| crystal | case | method | remark | log10 of the reactive sticking coefficient at 300 °C, neglecting site blocking by the layer |
|---|---|---|---|---|
| the reaction CH3CH(CH3)OH* → CH3CH(CH3)O* + H* on Ru(0001) precovered with 4.9 C2H5 per nm² | 1.02 nm² cell | harmonic transition-state theory on rev-vdW-DF2 | this method missed its lab check on clean surfaces' barriers; the layer has a lower arrangement that the search missed; the search may have missed a lower arrangement of the layer; any barrier to entering the layer is left out; may be too fast, as any rise to the separated fragments isn't counted | -3.4 |
| reaction Ru(tmm)(CO)3* → Ru(CO)3* + tmm* on Al-terminated RuAl(100) precovered with 3.1 CH3CH(CH2)CH3 per nm² | 1.61 nm² cell, tmm: trimethylenemethane | harmonic transition-state theory on RPBE//rev-vdW-DF2 | only an estimate, as no saddle converged; may be too fast, as any rise to the separated fragments isn't counted | -45.8 |
| reaction Ni(dmap)2* → Ni(CH3N(CH3)CH2C(CH3)O)(dmap)* + H* on Ni/Si-terminated NiSi(111) precovered with 3.9 I per nm² | 1.54 nm² cell, dmap: 1-dimethylamino-2-propoxide | harmonic transition-state theory on RPBE//rev-vdW-DF2 | the saddle has no imaginary mode on a rigid slab; any barrier to entering the layer is left out; may be too fast, as any rise to the separated fragments isn't counted | -14.2 |
| dissociation of adsorbed H₂O to adsorbed OH and H on Ir(111) with 3.1 preadsorbed acetylacetonate ligands per nm² | 1.61 nm² cell, acac: acetylacetonate | harmonic transition-state theory on RPBE//rev-vdW-DF2 | the layer has a lower arrangement that the search missed; the barrier may be too high, as the path starts above the reactants' lowest state; counts from the reactant's rearranged layer; the top may be too high, as its layer is in a higher form than the reactant's; the search may have missed a lower arrangement of the layer; any barrier to entering the layer is left out | -9.8 |